First-principles data

Compound & Method & Remark & Result \\
\hline
cleavage of a bond to H in SiH2N(C(CH3)(NCH3))(CH3)* forming SiHN(C(CH3)(NCH3))(CH3)* and H* on ruthenium (0001) & RPBE//rev-vdW-DF2 & - & activation barrier from the adsorbed reactant 0.03 eV \\
BH3(a) → BH2(a) + H(a) on the Mo(321) facet & r2SCAN+rVV10//rev-vdW-DF2 & the same calculation in rev-vdW-DF2 missed its lab check & activation barrier from the adsorbed reactant 0.03 eV; energy of the transition state relative to the gas-phase reactant -3.09 eV \\